Computed values

compound & space group & functional & result \\
\hline
Rh$_{2}$GaSi$_{2}$ & No. 12 & GGA-PBEsol & electronic density of states near the Fermi level (within about 0.4 eV) 0.250 states/eV per atom; maximum zone-centre vibrational frequency of the computational cell 398.6 cm^-1 \\
WIn$_{2}$SbO$_{8}$ & No. 65 & MS1 & electronic density of states near the Fermi level (within about 0.4 eV) 0.111 states/eV per atom \\